BEEF-vdW run on magnesium cobalt palladium boride (MgCoPd2B) in P4/mmm finished: volume = 13.6 Å³/atom
PBEsol run on Mn2IrCo2PdGa2 in P-4m2, at 8 GPa (remark: doubtful: two programs disagree under PBEsol) finished: refractive index at 589 nm = 3.556, extinction coefficient at 589 nm = 2.989